Computed values

Compound	Case	Theory	Remark	Result
adsorbed CH₃CH₂O on Rh(111) (cyclopentadienyl precoverage 1.9 nm⁻²)	lateral cell area: 1.57 nm²	r2SCAN+rVV10//rev-vdW-DF2	the same calculation in rev-vdW-DF2 missed its lab check on clean surfaces; the slab's lower magnetic state isn't used	formation energy (against CH4(g), H2O(g) and H2(g)) 1.38 eV
O at an interstitial site in amorphous In-Ga oxide (In:Ga = 1:5 at. ratio)	site hosting a peroxo group at defect charge 0, each O bound to two Ga (1.97, 2.01 Å for one and 1.92, 2.02 Å for the other), Fermi level at the bottom of the conduction band, with respect to 1/2 O₂	DD-PBE0	a learned potential made the glass; not checked against measurements, and a related check on crystals missed; one site in one model; includes a lasting rearrangement of the glass	formation energy (charge -2) -3.02 eV
cyclo-C(CH₂CH₃)(SiI)CHCHCHCH_ads at the Co/Si-terminated CoSi₂(110) surface	-	r2SCAN+rVV10//rev-vdW-DF2	the same calculation in rev-vdW-DF2 missed its lab check	formation energy (against CH4(g), SiH4(g), HI(g) and H2(g)) 5.29 eV
N_O near the a-Al₂O₃/a-InGaZnO₄ interface	1.8 Å into the amorphous InGaZnO4 from interface 2, at a site bonded to 2 In + 2 Zn, Fermi level at the VBM of amorphous InGaZnO4, against N2 molecules and O2 molecules	DFT (r2SCAN)	one site in one model; includes a wider rearrangement of the stack; not converged with the cell's size; an unsure charge correction; not checked against measurements	formation energy (charge +5) -1.43 eV; formation energy (charge +4) -0.33 eV; formation energy (charge +3) 1.43 eV
oxygen vacancy near the Al₂SiO₅/GaN(0001) interface	2.5 Å into the amorphous Al2SiO5 from interface 2, the N face, (000-1), of GaN against Al2SiO5, at a site bonded to 1 Al + 1 Si, Fermi level at the VBM of GaN, against O2 molecules	DFT (r2SCAN)	one site in one model; not converged with the cell's size; not checked against measurements	formation energy (charge +1) 3.74 eV; formation energy (charge 0) 5.28 eV
SiBrI₂ on (010)-oriented ScSi with a mixed Sc/Si terminating layer (crystal axes chosen so that c < a < b)	-	RPBE//rev-vdW-DF2	the same calculation in rev-vdW-DF2 missed its lab check; some starts fell apart, so it may be short-lived	formation energy (against HBr(g), SiH4(g), HI(g) and H2(g)) -3.78 eV
Hf(CH₃O)/HfN(100) with mixed Hf/N termination	-	RPBE//rev-vdW-DF2	the same calculation in rev-vdW-DF2 missed its lab check	formation energy (against Hf(s), CH4(g), H2O(g) and H2(g)) 1.57 eV
Cu(dmap) adsorbed on Al/Cu-terminated θ-CuAl2(101)	dmap: 1-dimethylamino-2-propoxide	RPBE//rev-vdW-DF2	the same calculation in rev-vdW-DF2 missed its lab check	formation energy (against Cu(s), CH4(g), H2O(g), NH3(g) and H2(g)) 4.81 eV
In on Hf's site near the interface of amorphous HfO2 on amorphous In3GaZn2O8	5.7 Å into the amorphous HfO2 from interface 1, at a site bonded to 6 O, Fermi level at the VBM of amorphous In3GaZn2O8, against tetragonal In and hcp Hf	HISS	one site in one model; a hybrid's energy for a metal is a doubtful reference; not checked against measurements	formation energy (charge 0) 8.87 eV; formation energy (charge -1) 9.11 eV
Zn_Hf near the a-HfO₂/a-InGa₃Zn₂O₈ interface	5.6 Å into amorphous HfO₂ from interface 2, site bonded to 7 O, EF at the VBM of amorphous InGa₃Zn₂O₈, vs hcp Zn and hcp Hf	hybrid DFT (HSE06)	one site in one model; includes a wider rearrangement of the stack; not converged with the cell's size; a hybrid's energy for a metal is a doubtful reference; not checked against measurements	formation energy (charge 0) 9.04 eV; formation energy (charge -1) 10.60 eV
CH₃CHI on O-precovered Mo(110) (10.7 O/nm²)	lateral cell area: 1.12 nm²	rev-vdW-DF2	this method missed its lab check on clean surfaces; the layer rearranges into a higher form than its reference, and a lower one may exist; an adsorbed state may be short-lived; the layer has a lower arrangement that the search missed	formation energy (against CH4(g), HI(g) and H2(g)) 0.81 eV
interstitial B in the Si₄O₅N₂/Si(001) interface region	0.5 Å into the amorphous Si4O5N2 from interface 2, bonded to 1 O + 2 Si at charge +1, bonded to 1 N + 1 O + 1 Si at charge -1, Fermi level at the VBM of Si, against α-rhombohedral B	HISS	one site in one model; includes a wider rearrangement of the stack; not checked against measurements	formation energy (charge -1) 3.91 eV